DFT results

With SevenNet-l3i5 (machine-learned potential), we obtain for rhombohedral La₂ScAlO₆(11-20) [R-3, rhombohedral] (t_film = 11.2 Å) a γ_surf of 0.99 J/m2. With DFT-LDA, we obtain for the (001) surface of monoclinic Co₃Se₄ (tricobalt tetraselenide) [C2/m, monoclinic] (t_film = 10.6 Å) (remark: doubtful: it includes the strain energy of another functional's geometry) a γ_surf of 1.54 J/m2. With LAK, we obtain for the (100) surface of alpha-cristobalite SiO2 [P43212] (7.6 Å film) (remark: doubtful: it includes the strain energy of another functional's geometry) a γ_surf of 0.62 J/m2. When SiO2 (amorphous) is measured, the mean surface energy is 0.26 J/m² (siloxane (Si-O-Si) surface). Calculations on monoclinic In₃Al₂P₃As₂(010) [Cm, monoclinic] (t_film = 4.1 Å) with DFT (PBE) (remark: doubtful: it includes the strain energy of another functional's geometry) yield a γ_surf of 0.52 J/m2. Calculations on tetragonal NiAg₃(110) [P4/mmm, tetragonal] (t_film = 6.0 Å) with EAM (force field) yield a γ_surf of 1.04 J/m2. Calculations on the (110) surface of orthorhombic PbSnO₃ (lead metastannate) [Cmcm, orthorhombic] (t_film = 12.4 Å) with DFT (PBE) (remark: doubtful: it includes the strain energy of another functional's geometry) yield a γ_surf of 0.74 J/m2. With SevenNet-0 (machine-learned potential), we obtain for the (010) surface of BaSrCuO3 [Imm2] (4.0 Å film) a γ_surf of 0.56 J/m2. With revPBE, we obtain for the (100) surface of η2-AlCu [C2/m] (10.9 Å film) (remark: doubtful: it includes the strain energy of another functional's geometry) a γ_surf of 1.37 J/m2. With DFT (PBE), we obtain for cubic Cs₂PdF₆(110) [Fm-3m, cubic] (t_film = 9.5 Å) (remark: doubtful: it includes the strain energy of another functional's geometry) a γ_surf of 0.18 J/m2. Calculations on orthorhombic Ga₂NP(100) [Pmn2₁, orthorhombic] (t_film = 5.2 Å) with DFT (PBEsol) yield a γ_surf of 0.82 J/m2. Calculations on rhombohedral SnGeSeTe(11-20) [R3m, rhombohedral] (t_film = 19.1 Å) with MACE-MPA-0 (machine-learned potential) yield a γ_surf of 0.27 J/m2. With DFT (PBE), we obtain for monoclinic ZnSnPAs(010) [Cc, monoclinic] (t_film = 4.1 Å) a γ_surf of 0.49 J/m2.